Simulation summary

r2SCAN+rVV10 predicts that (Li, Ti)-codoped w-AlN with Li on 2.08% and Ti on 4.17% of cation sites (unstressed, one Al45Ti2LiN48 SQS, uniform polarity inversion across the flat-layer hexagonal state) has a V‡ per cation site of 19.77 Å3, a (c/a)_TS of 1.308 and a calculated band gap Eg (at the transition state) of 2.16 eV. r2SCAN+rVV10 predicts that HfO2 (polar orthorhombic Pca2₁) doped with Sc on 12.5% of the cation sublattice and charge-balanced by vacancies on 3.12% of O sites (uniform cation-plane-crossing switching path through Pbcm (oxygen crosses), (001) film, ε_biax = -2%, one quasirandom Hf28Sc4O62 cell) (remark: includes an atom's hop to another site) has a V‡ per cation site of 32.08 Å3 and a calculated band gap Eg (at the transition state) of 3.95 eV. r2SCAN+rVV10 predicts that polar orthorhombic (Pca21) Hf0.5Zr0.5O2 (clamped to the polar phase's (101) plane at -3% biaxial strain, in its own lowest orientation, one quasi-random Hf16Zr16O64 cell) has a cell volume normalised by the number of cation sites of 32.38 Å3 and a half the trace of the in-plane stress tensor (tensile positive) of -13.2 GPa. r2SCAN+rVV10 predicts that polar orthorhombic (Pca21) HfO2 with Y on 6.25% of the cation sites and compensating vacancies on 1.56% of the O sites (clamped to the polar phase's (111) plane at -3% biaxial strain, in its own lowest orientation, one quasi-random Hf30Y2O63 cell) has a cell volume normalised by the number of cation sites of 32.56 Å3 and a half the trace of the in-plane stress tensor (tensile positive) of -12.0 GPa. r2SCAN+rVV10 gives zinc blende GaN with Zn on 25% of the cation sites and Sn on 25% of the cation sites (stress-free, one quasi-random Ga24Zn12Sn12N48 cell) a cell volume normalised by the number of cation sites of 24.69 Å3. r2SCAN+rVV10 gives rock salt AlN with Li on 8.33% of the cation sites and Ta on 8.33% of the cation sites (stress-free, one quasi-random Al40Li4Ta4N48 cell) a cell volume normalised by the number of cation sites of 17.10 Å3. r2SCAN+rVV10 predicts that (Mg, Zr)-codoped w-AlN with Mg on 16.7% and Zr on 16.7% of cation sites ((0001) film, -2% biaxial strain, one Al32Mg8Zr8N48 SQS, lowest-barrier unconstrained switching path found, 48 f.u.) has a V‡ per cation site of 23.01 Å3, a (c/a)_TS of 1.656 and a calculated band gap Eg (at the transition state) of 2.42 eV. r2SCAN+rVV10 gives (Zn, Hf)-codoped w-AlN with Zn on 8.33% and Hf on 8.33% of cation sites ((0001) film with εxx = εyy = +1% in the film plane, one Al40Zn4Hf4N48 SQS supercell, all dipoles reversed together via the layered hexagonal structure) a V‡ per cation site of 19.72 Å3, a (c/a)_TS of 1.399 and a calculated band gap Eg (at the transition state) of 2.54 eV. r2SCAN+rVV10 predicts that (Mg, Hf)-codoped w-AlN with Mg on 16.7% and Hf on 16.7% of cation sites ((0001) film, +2% biaxial strain, one Al32Mg8Hf8N48 SQS, lowest-barrier unconstrained switching path found, 48 f.u.) has a V‡ per cation site of 23.13 Å3, a (c/a)_TS of 1.485 and a calculated band gap Eg (at the transition state) of 2.31 eV. r2SCAN+rVV10 predicts that polar orthorhombic (Pca21) HfO2 with Sc on 12.5% of the cation sites and Mo on 6.25% of the cation sites (zero external stress, single Hf26Sc4Mo2O64 SQS cell, concerted ferroelectric switching by O migration across the cation layers via Pbcm) has a V‡ per cation site of 32.10 Å3 and a calculated band gap Eg (at the transition state) of 1.56 eV. r2SCAN+rVV10 gives polar orthorhombic (Pca21) Hf0.5Zr0.5O2 with uncompensated vacancies on 1.56% of the O sites ((001) film at +2% biaxial strain, one quasi-random Hf16Zr16O63 cell, uniform polarization reversal with oxygen crossing the cation planes, through Pbcm) a V‡ per cation site of 32.99 Å3 and a calculated band gap Eg (at the transition state) of 1.94 eV. r2SCAN+rVV10 gives (Li, Hf)-codoped w-GaN with Li on 8.33% and Hf on 16.7% of cation sites (unstressed, one Ga36Hf8Li4N48 SQS, uniform polarity inversion across the flat-layer hexagonal state) a V‡ per cation site of 22.99 Å3, a (c/a)_TS of 1.353 and a calculated band gap Eg (at the transition state) of 1.38 eV. r2SCAN+rVV10 gives HfO2 (polar orthorhombic Pca2₁) doped with La on 6.25% of the cation sublattice and charge-balanced by vacancies on 1.56% of O sites ((001) film, +2% biaxial strain, Hf30La2O63 SQS cell, homogeneous polarization switching via the tetragonal phase) (remark: the tetragonal structure is no minimum here, so the path may pass by others) a V‡ per cation site of 35.09 Å3 and a calculated band gap Eg (at the transition state) of 4.24 eV. r2SCAN+rVV10 predicts that polar orthorhombic (Pca21) Hf0.25Zr0.75O2 with Ca on 6.25% of the cation sites and compensating vacancies on 3.12% of the O sites (stress-free, one quasi-random Zr23Hf7Ca2O62 cell, uniform polarization reversal with oxygen crossing the cation planes, through Pbcm) has a V‡ per cation site of 33.43 Å3 and a calculated band gap Eg (at the transition state) of 3.75 eV. r2SCAN+rVV10 predicts that cubic rocksalt (B1) Al0.75Sc0.25N with zinc and zirconium substituting 2.08% and 2.08% of the cations, respectively (fully relaxed, single Al34Sc12ZrZnN48 SQS) has a cell volume normalised by the number of cation sites of 18.41 Å3. r2SCAN+rVV10 gives polar orthorhombic (Pca21) ZrO2 with La on 6.25% of the cation sites and W on 3.12% of the cation sites (stress-free, one quasi-random Zr29La2WO64 cell, uniform polarization reversal with oxygen crossing the cation planes, through Pbcm) a V‡ per cation site of 33.80 Å3 and a calculated band gap Eg (at the transition state) of 2.91 eV. r2SCAN+rVV10 predicts that polar orthorhombic (Pca21) ZrO2 with Ti on 12.5% of the cation sites ((001) film at +2% biaxial strain, one quasi-random Zr28Ti4O64 cell, lowest unconstrained path found for polarization reversal in 32 formula units) has a V‡ per cation site of 34.46 Å3 and a calculated band gap Eg (at the transition state) of 3.47 eV. r2SCAN+rVV10 predicts that antipolar o-ZrO2 (Pbca) doped with 3.12 cat.% Al and with Cl on 1.56% of the anion sites (fully relaxed, single Zr31AlO63Cl SQS) has a cell volume normalised by the number of cation sites of 33.75 Å3. r2SCAN+rVV10 predicts that HfO2 (polar orthorhombic Pca2₁) doped with In on 6.25% of the cation sublattice and charge-balanced by vacancies on 1.56% of O sites ((111) film, +2% biaxial strain, Hf30In2O63 SQS cell, homogeneous polarization switching via the tetragonal phase) (remark: the tetragonal structure is distorted) has a V‡ per cation site of 33.87 Å3 and a calculated band gap Eg (at the transition state) of 4.01 eV. r2SCAN+rVV10 gives cubic rocksalt (B1) ZnO with lithium and boron substituting 8.33% and 8.33% of the cations, respectively (fully relaxed, single Zn40Li4B4O48 SQS) a cell volume normalised by the number of cation sites of 19.19 Å3. r2SCAN+rVV10 predicts that ZnO (wurtzite), Ga content 12.5% of cation sites, compensating cation vacancies 6.25% of cation sites (unstressed, one Zn39Ga6O48 SQS, uniform polarity inversion across the flat-layer hexagonal state) has a V‡ per cation site of 22.14 Å3, a (c/a)_TS of 1.306 and a calculated band gap Eg (at the transition state) of 1.50 eV. r2SCAN+rVV10 predicts that (Mg, Hf)-codoped w-GaN with Mg on 8.33% and Hf on 8.33% of cation sites ((0001) film with εxx = εyy = +2% in the film plane, one Ga40Mg4Hf4N48 SQS supercell, all dipoles reversed together via the layered hexagonal structure) has a V‡ per cation site of 22.50 Å3, a (c/a)_TS of 1.455 and a calculated band gap Eg (at the transition state) of 1.88 eV. r2SCAN+rVV10 gives polar orthorhombic (Pca21) HfO2 with Sc on 9.38% of the cation sites and V on 9.38% of the cation sites (zero stress, single Hf26Sc3V3O64 SQS, lowest-energy unconstrained switching path found, 32 f.u. reversed) a V‡ per cation site of 33.15 Å3 and a calculated band gap Eg (at the transition state) of 2.52 eV. r2SCAN+rVV10 predicts that Y-doped wurtzite AlN with Y on 33.3% of cation sites ((0001) film, +2% biaxial strain, one Al32Y16N48 SQS, lowest-barrier unconstrained switching path found, 48 f.u.) has a V‡ per cation site of 26.02 Å3, a (c/a)_TS of 1.512 and a calculated band gap Eg (at the transition state) of 2.81 eV. r2SCAN+rVV10 gives layered hexagonal AlN co-doped with 16.7 cat% Be and 16.7 cat% Si, held flat (fully relaxed, single Al32Be8Si8N48 SQS) a cell volume normalised by the number of cation sites of 18.46 Å3 and a c/a of 1.298. r2SCAN+rVV10 predicts that zb-ZnO:Na,Y with Na on 8.33% and Y on 8.33% of cation sites (fully relaxed, single Zn40Na4Y4O48 SQS) has a cell volume normalised by the number of cation sites of 24.65 Å3. r2SCAN+rVV10 predicts that antipolar o-Hf0.5Zr0.5O2 (Pbca) with 6.25% Ca cation substitution compensated by 3.12% vacancies on the O sublattice (epitaxial constraint: polar phase (111), biaxial strain +2%, orientation of lowest energy for this phase, 1 SQS, Hf15Zr15Ca2O62) has a cell volume normalised by the number of cation sites of 34.46 Å3 and a half the trace of the in-plane stress tensor (tensile positive) of 7.2 GPa. r2SCAN+rVV10 gives Hf0.5Zr0.5O2 (polar orthorhombic Pca2₁) doped with Ga on 12.5% of the cation sublattice and charge-balanced by vacancies on 3.12% of O sites (uniform cation-plane-crossing switching path through Pbcm (oxygen crosses), (001) film, ε_biax = 0%, one quasirandom Hf14Zr14Ga4O62 cell) (remark: includes an atom's hop to another site) a V‡ per cation site of 32.78 Å3 and a calculated band gap Eg (at the transition state) of 4.01 eV. r2SCAN+rVV10 gives N:ZrO2 (antipolar Pbca, N on 3.12% of anion sites, compensating V_O on 1.56% of O sites) (constrained to polar-phase (111) (ε_biaxial = +2%), own most stable orientation, Zr32O61N2 per cell) a cell volume normalised by the number of cation sites of 34.65 Å3 and a half the trace of the in-plane stress tensor (tensile positive) of 7.5 GPa. r2SCAN+rVV10 predicts that wurtzite GaN with P on 2.08% of the anion sites (stress-free, Ga48PN47 cell, lowest unconstrained path found for polarization reversal in 48 formula units) has a V‡ per cation site of 23.53 Å3, a (c/a)_TS of 1.654 and a calculated band gap Eg (at the transition state) of 2.06 eV. r2SCAN+rVV10 gives Hf0.5Zr0.5O2 (polar orthorhombic Pca2₁) doped with Al on 12.5% of the cation sublattice and charge-balanced by vacancies on 3.12% of O sites (epitaxial constraint: polar phase (001), biaxial strain 0%, orientation of lowest energy for this phase, 1 SQS, Hf14Zr14Al4O62) (remark: the best-oriented polar phase is strongly distorted) a cell volume normalised by the number of cation sites of 32.86 Å3 and a half the trace of the in-plane stress tensor (tensile positive) of 0.2 GPa. r2SCAN+rVV10 predicts that HfO2 (polar orthorhombic Pca2₁) doped with Tm on 6.25% of the cation sublattice and charge-balanced by vacancies on 1.56% of O sites (zero stress, single Hf30Tm2O63 SQS, lowest-energy unconstrained switching path found, 32 f.u. reversed) (remark: 4f levels left out) has a V‡ per cation site of 33.16 Å3 and a calculated band gap Eg (at the transition state) of 3.78 eV.